DFT results

| Formula | Symmetry | Case | Theory | Remark | Result |
|---|---|---|---|---|---|
| MgZrO3 (11-20) surface | R-3 | 5.3 Å film | r2SCAN meta-GGA | - | E_surf 1.21 J m-2 |
| Pd3ZnIn2 (110) surface | P4/mmm | 11.2 Å film | r2SCAN meta-GGA | - | ⟨dNN⟩ 2.687 Å; film thickness (nucleus to nucleus) 9.450 Å; shortest interatomic distance 2.584 Å |
| MnNiSn | P63/mmc | (10-10) surface, 11.2 Å film | DFT (PBEsol) | - | calculated Eg 0.00 eV |
| Mg4Ta3TiN8 | R-3m | - | DFT (PBEsol) | - | D(E) averaged from about 0.4 eV below to about 0.4 eV above EF 0.269 states/eV per atom |
| Na3AuO2 | P42/mnm | (100) surface, 14.5 Å film | r2SCAN meta-GGA | - | calculated Eg^dir 1.760 eV |
| ordered W0.25Mo0.75C | Pmn2_1 | - | DFT (PBEsol) | without LO-TO splitting | top zone-centre optical mode 740 cm^-1 |
| Cs2Bi2O5 | P1 | N_{O} defect (site 5 of 5), 20% N | DFT (PBEsol) | - | calculated occupied-unoccupied gap 0.000 eV |
| Cu2ZnSnSe2Te2 | Fmm2 | - | PET-MAD-S 1.6 (machine-learned potential) | - | volume 25.9 Å^3/atom |